{"formula": "hexagonal Sc2ZrAl6", "sg": "P6/mmm, No. 191", "case": "Ta replacing Zr (Ta_Zr), 1 out of 6", "xc": "optPBE-vdW", "density of states within about 0.4 eV of the Fermi level [states/eV per atom]": 0.405}
{"formula": "cubic ordered ZrRhSb0.25As0.75", "sg": "P-43m, No. 215", "xc": "PET-MAD-S 1.6 (machine-learned potential)", "volume [Å³/atom]": 19.3}
{"formula": "trigonal Co2NiSi3(11-20) surface", "sg": "P-3m1, No. 164", "case": "7.8 Å thick", "xc": "PBEsol", "work function [eV]": 4.90}
{"formula": "cubic CaLa3Se4", "sg": "Pm-3m, No. 221", "xc": "HSE06", "density of states within about 0.4 eV of the Fermi level [states/eV per atom]": 0.420}
{"formula": "cubic MgZrRhIn", "sg": "F-43m, No. 216", "xc": "HSE06", "calculated widest gap near the Fermi level [eV]": 0.762, "calculated gap between filled and empty levels [eV]": 0.762}
{"formula": "Nb2Te3", "sg": "P21/m", "case": "(010) surface, 5.4 Å film", "xc": "PBEsol", "ionization energy [eV]": 4.82}
{"formula": "In2Sb4Se4Te5", "case": "2D slab", "xc": "WC", "remark": "doubtful", "electron affinity [eV]": 4.77}
{"formula": "monoclinic Ca3Zn2Ge4(110) surface", "sg": "C2/m, No. 12", "case": "11.7 Å thick", "xc": "r2SCAN", "density of states within about 0.2 eV of the Fermi level [states/eV per atom]": 0.271}
{"formula": "tetragonal Sc4AgCu", "sg": "P4/mmm, No. 123", "xc": "r2SCAN+D3(BJ)", "density of states within about 0.2 eV of the Fermi level [states/eV per atom]": 0.840, "spin polarisation near the Fermi level [%]": 19.82, "largest spin moment on one atom [μB]": 0.530}
{"formula": "orthorhombic ordered BaAl2Si1.5Ge0.5", "sg": "C222, No. 21", "case": "As replacing Si (As_Si) (5-fold site), 1 out of 9", "xc": "r2SCAN", "substitution energy [eV]": -0.34}
{"formula": "tetragonal Cu7GaSi2(100) surface", "sg": "I4/mmm, No. 139", "case": "7.9 Å thick", "xc": "BEEF-vdW", "density of states within about 0.2 eV of the Fermi level [states/eV per atom]": 0.344}
{"formula": "rhombohedral Pt2NiGe4(11-20) surface", "sg": "R-3m, No. 166", "case": "5.9 Å thick", "xc": "r2SCAN", "surface energy [J/m2]": 1.02}